Relaxed structures from a DFT study of the aqueous cleavage of the Zr-O bond of Zr(OH)F2-OZr(OH)3 (a cluster model of ZrO2) by H3PO4; 3 further explicit waters

They can include metastable forms and fragments. Learned potentials proposed many of the starting structures.

The reactants' complex (2 F, 13 H, 12 O, 1 P and 2 Zr atoms, singlet), relaxed in B3LYP-D4 in a continuum of water:
30
pbc="F F F"
O -0.141 2.415 1.5
Zr 1.617 1.502 0.492
O 0.893 2.059 -1.304
O 2.914 2.677 1.403
O 0.937 -0.178 1.229
Zr 0.397 -1.93 0.52
O 2.209 -2.232 -0.374
F -0.433 -1.386 -1.268
F 0.635 -3.096 2.119
O -2.189 1.112 0.653
P -2.704 1.395 -0.757
O -4.095 1.909 -0.893
O -2.595 0.042 -1.605
O -1.72 2.437 -1.457
O -0.648 -3.882 -0.176
O -1.668 -1.362 1.326
O 3.177 0.196 -0.43
H -0.282 3.372 1.425
H 1.305 2.759 -1.833
H 3.337 2.57 2.268
H 2.395 -2.842 -1.102
H -2.422 -1.926 1.095
H -0.734 2.25 -1.381
H -1.928 -0.415 1.092
H -0.82 -4.649 0.393
H -1.246 -3.948 -0.937
H -1.004 1.955 1.208
H -1.761 -0.48 -1.467
H 3.665 0.455 -1.228
H 2.911 -0.779 -0.516

The products' complex (2 F, 13 H, 12 O, 1 P and 2 Zr atoms, singlet), relaxed in B3LYP-D4 in a continuum of water:
30
pbc="F F F"
O -1.585 -2.236 -0.724
Zr -1.803 -1.111 0.964
O -1.168 0.547 2.413
O -3.693 -0.506 0.955
O 0.47 -1.405 1.224
Zr 2.223 1.582 0.071
O 0.567 2.108 1.071
F 3.586 2.91 -0.396
F 3.292 0.839 1.55
O 0.249 0.121 -2.649
P 1.383 -0.807 -2.21
O 2.518 -0.998 -3.159
O 0.774 -2.227 -1.844
O 1.905 -0.224 -0.812
O 1.273 2.374 -1.827
O -2.015 -2.496 2.35
O -1.269 0.552 -0.505
H -1.907 -3.15 -0.734
H -1.883 1.1 2.766
H -4.136 0.216 0.487
H 0.356 3.042 1.231
H 0.878 -1.116 2.055
H -0.483 1.17 2.039
H -0.143 -2.214 -1.408
H 1.054 -1.073 0.501
H 1.812 2.845 -2.483
H -1.476 -3.131 2.84
H 0.788 1.632 -2.309
H -0.778 0.352 -1.356
H -0.789 1.303 -0.101

An intermediate (2 F, 13 H, 12 O, 1 P and 2 Zr atoms, singlet), relaxed in B3LYP-D4 in a continuum of water:
30
pbc="F F F"
O -1.698 2.109 -2.974
Zr -1.414 0.669 -1.649
O -1.062 -0.706 -3.492
O -3.309 0.096 -1.378
O -1.004 1.681 0.022
Zr 0.065 1.636 1.669
O 1.161 0.766 3.515
F 1.196 3.245 1.473
F -1.16 2.423 3.022
O 1.535 0.342 0.789
P 2.145 -1.093 0.993
O 1.398 -2.098 0.148
O 3.619 -1.031 0.336
O 2.261 -1.373 2.475
O -1.156 -0.346 2.006
O 0.872 0.636 -1.808
O -0.942 -1.331 -0.61
H -1.841 2.21 -3.924
H -1.63 -0.576 -4.269
H -3.644 -0.576 -0.769
H 0.675 0.622 4.341
H 1.62 -0.101 3.277
H -1.015 -1.665 -3.345
H 4.246 -0.487 0.842
H 1.298 -0.034 -2.365
H -1.228 -0.83 1.151
H 1.267 0.552 -0.899
H -0.783 -0.977 2.643
H -1.471 -2.11 -0.841
H 0 -1.654 -0.378

An intermediate (2 F, 13 H, 12 O, 1 P and 2 Zr atoms, singlet), relaxed in B3LYP-D4 in a continuum of water:
30
pbc="F F F"
O 2.041 2.547 2.552
Zr 1.133 0.979 1.787
O 1.24 0.148 3.951
O 2.685 -0.026 0.911
O 0.362 1.69 0.118
Zr -0.905 1.098 -1.273
O -2.491 0.282 -2.73
F -1.068 2.801 -2.272
F -2.392 0.991 0.095
O 0.59 0.203 -2.53
P 0.647 -1.231 -1.908
O 0.459 -2.346 -2.888
O 2.031 -1.449 -1.179
O -0.487 -1.08 -0.841
O -2.021 -2.016 -3.945
O -1.062 1.375 2.474
O 0.189 -1.115 1.674
H 2.525 2.793 3.352
H 1.354 0.76 4.696
H 3.553 0.388 0.787
H -3.431 0.324 -2.498
H -2.347 -0.59 -3.214
H 0.637 -0.55 4.255
H 2.26 -0.853 -0.385
H -1.411 0.866 3.223
H -1.956 -1.918 -4.908
H -1.695 1.249 1.73
H -1.098 -2.214 -3.637
H -0.114 -1.242 0.722
H 0.774 -1.862 1.878

An intermediate (2 F, 13 H, 12 O, 1 P and 2 Zr atoms, singlet), relaxed in B3LYP-D4 in a continuum of water:
30
pbc="F F F"
O 1.515 2.738 -2.995
Zr 0.234 -1.258 1.284
O 0.256 0.276 2.624
O 1.396 -2.591 2.161
O 1.399 -0.451 -0.081
Zr 1.507 1.046 -1.346
O -1.577 -2.047 2.552
F 0.49 0.134 -2.828
F 3.443 1.022 -1.761
O -0.433 1.949 -0.721
P 0.181 3.012 0.261
O -0.19 4.427 -0.013
O -0.255 2.657 1.74
O 1.694 2.65 0.074
O -0.832 -2.217 -2.575
O -1.529 -0.241 0.24
O -0.552 -2.907 -0.06
H 2.02 3.542 -2.792
H -0.041 1.719 2.075
H 1.325 -3.351 2.753
H -2.183 -2.681 2.135
H -2.138 -1.39 2.996
H 0.114 0.203 3.579
H 0.657 3.045 -3.331
H -2.348 -0.113 0.742
H -1.758 -2.061 -2.815
H -1.257 0.65 -0.127
H -0.384 -1.351 -2.697
H -0.686 -2.665 -1.031
H -0.068 -3.747 -0.04

An intermediate (2 F, 13 H, 12 O, 1 P and 2 Zr atoms, singlet), relaxed in B3LYP-D4 in a continuum of water:
30
pbc="F F F"
O -1.925 0.518 -3.51
Zr -1.285 1.225 -1.814
O -0.89 1.819 0.337
O -2.116 3.025 -1.935
O 0.115 -0.413 -1.486
Zr 1.706 -0.847 -0.095
O 2.339 1.043 -0.498
F 2.54 -2.092 -1.388
F 3.098 -1.242 1.315
O 0.34 -0.12 1.517
P -0.479 -1.448 1.668
O -0.326 -1.984 3.147
O -1.942 -1.307 1.376
O 0.329 -2.356 0.7
O 2.234 -2.17 3.741
O -2.77 0.009 -0.711
O 0.699 2.152 -2.186
H -2.275 -0.159 -4.101
H -1.631 2.173 0.851
H -1.983 3.843 -1.438
H 2.696 1.668 0.151
H -0.251 -1.22 -1.883
H -0.438 1.119 0.9
H -3.323 -0.594 -1.233
H 2.538 -3.083 3.866
H 0.639 -2.099 3.426
H -2.453 -0.506 0.109
H 2.648 -1.873 2.901
H 0.745 3.121 -2.171
H 1.418 1.799 -1.558

An intermediate (2 F, 13 H, 12 O, 1 P and 2 Zr atoms, singlet), relaxed in B3LYP-D4 in a continuum of water:
30
pbc="F F F"
O -1.94 0.506 -3.505
Zr -1.298 1.246 -1.8
O -0.889 1.828 0.357
O -2.116 3.036 -1.953
O 0.101 -0.395 -1.494
Zr 1.698 -0.844 -0.112
O 2.335 1.049 -0.491
F 2.521 -2.079 -1.423
F 3.095 -1.266 1.284
O 0.342 -0.128 1.512
P -0.48 -1.453 1.655
O -0.323 -2.003 3.129
O -1.945 -1.307 1.371
O 0.32 -2.356 0.675
O 2.24 -2.183 3.716
O -2.786 0.038 -0.691
O 0.686 2.175 -2.165
H -2.064 -0.366 -3.902
H -1.631 2.173 0.877
H -1.994 3.917 -1.574
H 2.678 1.671 0.168
H -0.269 -1.2 -1.893
H -0.436 1.123 0.912
H -3.355 -0.551 -1.211
H 2.545 -3.095 3.846
H 0.643 -2.117 3.405
H -2.463 -0.489 0.119
H 2.65 -1.891 2.872
H 0.732 3.144 -2.139
H 1.407 1.817 -1.543

An intermediate (2 F, 13 H, 12 O, 1 P and 2 Zr atoms, singlet), relaxed in B3LYP-D4 in a continuum of water:
30
pbc="F F F"
O 1.097 2.049 0.885
Zr 0.79 0.112 2.026
O 0.165 1.76 3.588
O 2.729 0.299 2.49
O 0.878 -1.119 0.477
Zr 0.684 -1.803 -1.34
O 0.158 -2.541 -3.524
F 2.583 -1.805 -1.913
F 0.523 -3.759 -0.975
O -1.976 0.73 -1.115
P -0.796 1.222 -1.952
O -1.337 1.695 -3.393
O -0.069 2.416 -1.394
O 0.159 0.023 -2.218
O -1.606 -1.874 -1.098
O -1.344 0.604 1.425
O 0.248 -1.129 3.483
H 2.014 2.35 0.789
H 0.452 2.67 3.409
H 3.401 0.86 2.08
H -0.292 -1.913 -4.112
H -0.281 -3.397 -3.659
H 0.366 1.591 4.523
H 0.637 2.205 -0.008
H -1.785 1.328 1.895
H -1.938 -0.927 -1.063
H -1.614 0.676 0.456
H -1.953 -2.326 -0.313
H -0.026 -1.019 4.403
H -1.867 1.022 -3.853

An intermediate (2 F, 13 H, 12 O, 1 P and 2 Zr atoms, singlet), relaxed in B3LYP-D4 in a continuum of water:
30
pbc="F F F"
O 0.206 -2.19 0.967
Zr -0.819 -0.336 1.783
O 0.273 -1.14 3.624
O -1.202 1.262 2.855
O -1.313 0.321 -0.15
Zr -0.526 1.884 -1.524
O 0.296 2.749 0.103
F 0.01 3.203 -2.916
F -2.401 2.565 -1.578
O 1.164 0.729 -1.885
P 1.575 -0.769 -2.003
O 0.495 -1.551 -2.707
O 2.854 -0.804 -2.986
O 2.013 -1.279 -0.638
O -1.3 0.356 -3.072
O -2.42 -1.44 2.037
O 1.247 0.496 1.286
H 0.918 -1.973 0.28
H 0.893 -1.881 3.517
H -0.769 1.945 3.382
H -0.201 3.192 0.806
H -0.381 -2.857 0.578
H 0.691 -0.513 4.236
H 3.66 -0.426 -2.595
H -2.008 -0.215 -0.564
H -0.734 -0.475 -3.033
H -2.792 -2.291 1.77
H -2.229 0.079 -3.052
H 1.092 1.397 0.894
H 1.704 -0.037 0.584

An intermediate (2 F, 13 H, 12 O, 1 P and 2 Zr atoms, singlet), relaxed in B3LYP-D4 in a continuum of water:
30
pbc="F F F"
O 0.339 -1.893 0.181
Zr 0.554 -0.572 -1.392
O 0.687 -0.516 2.387
O 0.975 1.113 -2.94
O -0.156 1.157 -0.318
Zr -0.118 1.565 1.828
O -1.37 -0.74 -2.039
F -0.043 1.929 3.781
F -0.906 3.346 1.464
O -1.907 0.486 1.847
P -2.868 -0.551 1.229
O -2.113 -1.945 1.169
O -3.156 -0.128 -0.269
O -4.147 -0.702 1.969
O 1.872 1.926 1.431
O 1.548 -1.667 -2.672
O 2.463 0.241 -0.471
H 2.516 1.942 2.155
H -1.19 -1.941 0.767
H 0.472 1.941 -2.868
H -1.672 -1.331 -2.743
H 1 0.888 -3.884
H 0.626 -1.136 1.599
H -0.971 1.5 -0.718
H -2.453 -0.372 -0.967
H 0.733 -2.778 0.162
H 2.154 -1.757 -3.418
H 2.348 0.898 0.294
H 3.165 -0.381 -0.224
H 1.618 -0.521 2.66

An intermediate (2 F, 13 H, 12 O, 1 P and 2 Zr atoms, singlet), relaxed in B3LYP-D4 in a continuum of water:
30
pbc="F F F"
O -3.638 -1.599 -0.442
Zr -1.993 -0.535 -0.615
O -2.329 0.752 1.247
O -0.974 -1.602 -2.029
O 0.113 0.741 -0.603
Zr 2.327 -0.278 -0.501
O 2.906 1.348 -1.451
F 1.512 -2.101 -0.043
F 4.132 -1.057 -0.38
O 0.302 -0.39 3.059
P 0.98 0.805 2.452
O 0.041 1.787 1.753
O 1.747 1.549 3.647
O 2.083 0.39 1.421
O 1.484 -0.972 -2.443
O -2.651 0.975 -1.706
O -0.842 -1.606 0.972
H -3.812 -2.444 -0.003
H -1.503 1.221 1.57
H -1.153 -2.543 -2.174
H 2.886 1.906 -2.237
H 0.075 1.334 0.223
H -3.018 1.429 1.153
H 2.18 2.381 3.388
H 0.1 1.337 -1.372
H 0.506 -1.264 -2.357
H -2.449 1.918 -1.767
H 1.531 -0.347 -3.184
H -0.001 -1.973 0.598
H -0.545 -1.163 1.822

An intermediate (2 F, 13 H, 12 O, 1 P and 2 Zr atoms, singlet), relaxed in B3LYP-D4 in a continuum of water:
30
pbc="F F F"
O -3.561 -1.215 -0.66
Zr -1.869 -0.216 -0.776
O -2.243 1.061 1.095
O -0.854 -1.309 -2.169
O 0.275 0.971 -0.634
Zr 2.379 -0.182 -0.42
O 1.529 -1.992 0.003
F 4.227 -0.849 -0.311
F 3.025 1.401 -1.465
O 0.255 0.008 3.05
P 1.153 1.236 2.47
O 0.138 2.044 1.668
O 1.875 1.923 3.576
O 2.141 0.555 1.458
O 1.647 -0.775 -2.451
O -2.437 1.334 -1.863
O -0.831 -1.331 0.85
H -3.775 -2.045 -0.21
H -1.416 1.494 1.457
H 0.656 -1.027 -2.424
H 1.479 -2.745 -0.603
H 0.213 1.543 0.218
H -2.902 1.765 0.988
H 0.728 -0.57 3.672
H 0.305 1.59 -1.384
H -1.073 -2.237 -2.343
H -2.258 2.283 -1.868
H 1.756 -0.125 -3.164
H 0.061 -1.698 0.536
H -0.621 -0.893 1.706

The products' complex (2 F, 13 H, 12 O, 1 P and 2 Zr atoms, singlet), relaxed in B3LYP-D4 in a continuum of water:
30
pbc="F F F"
O 0.824 2.411 0.442
Zr 0.847 1.311 -1.559
O -0.511 3.085 -2.093
O 0.358 0.093 -3.056
O 1.925 -0.038 -0.488
Zr -0.75 -2.88 1.076
O -2.222 -2.556 -0.193
F -1.849 -3.343 2.663
F -0.26 -4.758 0.735
O 0.704 -1.944 2.361
P 0.208 -0.474 2.516
O 1.244 0.579 2.259
O -0.255 -0.256 4.035
O -1.032 -0.48 1.597
O 0.79 -2.367 -0.517
O 2.247 2.389 -2.446
O -1.178 0.743 -0.698
H 0.076 2.999 0.634
H -1.336 3.234 -1.603
H -0.281 -0.633 -3.032
H -2.722 -1.775 -0.47
H 0.931 1.796 1.23
H -0.12 3.958 -2.258
H -0.935 -0.882 4.338
H 2.045 0.098 0.472
H 0.555 -2.56 -1.439
H 2.326 3.227 -2.92
H 1.253 -1.461 -0.521
H -1.743 0.198 -1.266
H -1.138 0.285 0.201

The reactants' complex (2 F, 13 H, 12 O, 1 P and 2 Zr atoms, singlet), relaxed in B3LYP-D4 in a continuum of water:
30
pbc="F F F"
O -0.113 1.066 -1.559
Zr 1.615 -0.373 -1.392
O 1.108 -0.875 -3.26
O 1.799 0.756 0.562
O 0.666 -1.779 -0.361
Zr -0.982 -2.598 0.247
O 2.657 1.617 -2.08
F -1.593 -3.439 -1.446
F -0.841 -4.339 1.193
O -1.244 2.342 0.383
P -1.431 1.65 1.703
O -2.746 0.774 1.747
O -1.739 2.804 2.768
O -0.251 0.81 2.168
O -0.564 -1.763 2.307
O -2.589 -1.333 0.311
O 3.482 -1.055 -1.357
H -0.552 1.561 -0.792
H 0.29 -0.699 -3.744
H 2.192 1.642 0.542
H 3.461 1.546 -2.62
H -3.208 -1.289 -0.433
H 1.016 0.796 1.199
H -2.699 -0.078 1.173
H -0.452 -0.758 2.328
H -1.141 -2.005 3.048
H -0.781 0.927 -2.246
H -1.813 2.495 3.687
H 4.352 -0.692 -1.569
H 2.101 2.289 -2.507

A reactant or product on its own (2 F, 3 H, 5 O, 1 P and 1 Zr atoms, singlet), relaxed in B3LYP-D4 in a continuum of water:
12
pbc="F F F"
O -0.437 -2.169 1.339
P -0.967 -1.116 0.453
O -1.561 0.151 1.212
O -2.148 -1.727 -0.419
O 0.027 -0.466 -0.533
Zr 1.642 0.684 -0.906
O 1.953 1.794 0.645
F 3.215 -0.439 -1.111
F 1.346 1.778 -2.483
H -2.171 -0.062 1.941
H -2.569 -1.112 -1.046
H 1.67 2.683 0.908
